Computed values

Zn2GeTe4 in I-42m by PBEsol → formation energy -0.21 eV/atom
C2H4P4 in Cc by LDA (remark: doubtful: it includes the strain energy of another functional's geometry) → formation energy 0.14 eV/atom
HfNbZn6 in P4/mmm by HSE06 → formation energy -0.17 eV/atom
YMg2La in Fm-3m by PBEsol → formation energy -0.10 eV/atom
BeGa2SiN4 in I-42m by RPA@r2SCAN → formation energy -0.94 eV/atom
SrPdO3 in P63/mmc by BEEF-vdW → formation energy -1.45 eV/atom
ordered Cd0.125Hg0.375Zn0.5Se in P3m1 by PBEsol → formation energy -0.45 eV/atom
BaOsSbO6 in P312 by MS-B86bl (remark: doubtful: it includes the strain energy of another functional's geometry) → formation energy -1.52 eV/atom
CaCu2As2 in P4/nmm by HSE06 (remark: doubtful: it includes the strain energy of another functional's geometry) → formation energy -0.59 eV/atom
Mg4ZnSeTe4 in Cm by r²SCAN → formation energy -1.02 eV/atom
Zr3S4SeTe in P3m1 by r2SCAN+D3(BJ) → formation energy -1.67 eV/atom
Ca2LaIr in Cmcm by r²SCAN → formation energy -0.44 eV/atom
Y4Ag2ZnGa in R-3m by PBEsol → formation energy -0.42 eV/atom
CuAlOSe in P4/nmm by r2SCAN+rVV10 → formation energy -1.28 eV/atom
RbTiBr3 in P63/mmc by r²SCAN (remark: doubtful: it includes the strain energy of another functional's geometry) → formation energy -1.71 eV/atom
1T-NbSe2 in P-3m1 by MACE-MPA-0 (machine-learned potential) (remark: doubtful: it includes the strain energy of another functional's geometry) → formation energy -0.81 eV/atom
CaCrO2 in P4/mmm by r²SCAN (remark: not the ground state) → formation energy -2.49 eV/atom
CsCl-type nickel monoaluminide by r²SCAN → formation energy -0.69 eV/atom [measured: formation enthalpy -118 kJ/mol]
V2NbGe2 in P4/mbm by MACE-MPA-0 (machine-learned potential) → formation energy -0.31 eV/atom
Ga5AlP4Sb2 in P3m1 by PBEsol → formation energy -0.25 eV/atom
C7H6N4Se3 in P-1 by r2SCAN+D3(BJ) → formation energy 0.12 eV/atom
CeAgAuGa2 in P4/nmm by PBEsol → formation energy -0.43 eV/atom
FeV2TeSe5 in Cm by rVV10 → formation energy -0.37 eV/atom
SrPd6Bi in Cmmm by SevenNet-l3i5 (machine-learned potential) → formation energy -0.33 eV/atom
Au2SnBi in R-3m by PBEsol → formation energy -0.08 eV/atom
Ba5Bi2OSe in P4/mmm by r2SCAN+D4 (remark: doubtful: it includes the strain energy of another functional's geometry) → formation energy -1.81 eV/atom
ordered AlTe0.5Se0.5 in P3m1 by vdW-DF → formation energy -0.68 eV/atom
barium nickel niobate in P-3m1 by r²SCAN → formation energy -3.02 eV/atom
Pt3S2Se2Te2 in P3m1 by HSE06+D3(BJ) (remark: doubtful: it includes the strain energy of another functional's geometry) → formation energy -0.42 eV/atom
Y6C2N in C2/m by PET-OMat-S (machine-learned potential) → formation energy -0.62 eV/atom
V2Se3 in C2/m by rVV10 → formation energy -0.64 eV/atom
Co3AuIn5Sn3 in Cm by HSE06 → formation energy 0.10 eV/atom